According to transition-state theory on rev-vdW-DF2//r²SCAN+rVV10, bis(dimethylamino)dimethylsilane adsorbed on a-SiO$_{2}$ slab with 4.1 surface OH per nm² (A = 1.45 nm², P = 10 Pa) (remark: not checked against measurements; one patch of a glass that a learned potential made; the slab has a lower form) has a lg θ$_{eq}$ for molecular adsorption at 250 °C, with no reactions considered of -4.8.

According to transition-state theory on rev-vdW-DF2//r²SCAN+rVV10, Mo(CO)6 adsorbed on a full inhibitor layer of hexafluoroacetylacetone (enol) (bound by Hhfac → C5HO2F6* + ½ H2; 2.0 per nm²) on clean W(110) surface (A = 1.48 nm², P = 10 Pa) (remark: not checked against measurements; with estimated vibrations) has a lg θ$_{eq}$ for molecular adsorption at 250 °C, with no reactions considered of -10.3.